Computed values

Cs2Pd2PtSe4 [Fmmm, no. 69], under biaxial strain of -0.75% in the (010) plane; r2SCAN (remark: without LO-TO splitting); highest-frequency Γ mode without LO–TO splitting 241 cm⁻¹
YRuIrGa2 [I-4m2, no. 119]; BLYP; cell volume per atom 19 Å3/atom
MgZn3Se2Te2 [P3m1, no. 156], at 8 gigapascals; CHGNet 0.3.0 (machine-learned potential) (remark: without LO-TO splitting); highest-frequency Γ mode without LO–TO splitting 366 cm⁻¹
In2GaNSb2 [P3m1, no. 156]; HSE06 (remark: doubtful: it includes the strain energy of another functional's geometry); enthalpy of formation 0.2 eV per atom
In2AlP2Sb [P3m1]; TASK; calculated energy band gap 1.2 eV
ordered SnS0.2Te0.8 [C2/m, no. 12]; optB88-vdW; cell volume per atom 32 Å3/atom
MgBe2F6 [P-31m, no. 162]; PBEsol; static dielectric constant κ 12
LaLi5F8 [I-4m2, no. 119]; r2SCAN; lowest ω_opt(Γ) (< 0 if imaginary) -46.31 cm⁻¹
Y2NiZn [P4/mmm]; rMS-RPBEl; cell volume per atom 21 Å3/atom
KNaCs2Se2 [P4mm, no. 99]; r²SCAN+D3(BJ); average electron effective mass 0.38 m0
L12 YAl3; HSE06; cell volume per atom 19 Å3/atom
NbMoN [P4/nmm]; SevenNet-l3i5 (machine-learned potential); enthalpy of formation -0.7 eV per atom